Computed values

PBEsol on HSE06 geometries run on 4H-SiC in P63mc, Cr on the Si site (Cr_{Si}), 4H polytype, charge -1, spin 3/2, on the quasi-cubic site of Si, about Cs symmetry, nucleus: Si with 4 C at 1.85 to 1.91 Å, 3.12 Å from the atom with the most spin, mean of 2 alike finished: net spin on the atom (in its Voronoi cell) = 0.021 electrons
PBEsol run on zinc blende GaN with substitutional O on 12.5% of anions, charge-compensated by cation vacancies on 4.17% of the cation sublattice, fully relaxed Ga46N42O6 supercell (remark: not checked against measurements) finished: energy relative to the wurtzite phase = 21.0 meV per formula unit
r2SCAN run on amorphous Ga-Zn oxide (Ga:Zn = 1:2), Zn atom (neighbours O at 1.91, 1.94, 1.96 and 2.00 Å; H at 1.98 Å; nearest metal Zn at 2.91 Å; 1.98 Å from the defect) at interstitial H (charge 0; as H on metal; nearest metals Zn at 1.8 Å, Zn at 1.8 Å, Zn at 2.0 Å, Zn at 2.6 Å and Ga at 2.8 Å) (remark: a learned potential made the glass; the structure isn't a minimum in HSE06; this form is never the stable one in HSE06) finished: net s spin on the atom (in its PAW sphere) = -0.007 electrons, net p spin on the atom (in its PAW sphere) = -0.006 electrons, net d spin on the atom (in its PAW sphere) = 0.054 electrons
PBE0-D3(BJ)//ωB97X-D3(BJ) run on gas-phase dipolar dissociation e⁻ + GeH3 → GeH2⁺ (ion–neutral complex) + H⁻ + e⁻ (remark: not checked against measurements) finished: thermochemical threshold energy at 0 K = 10.67 eV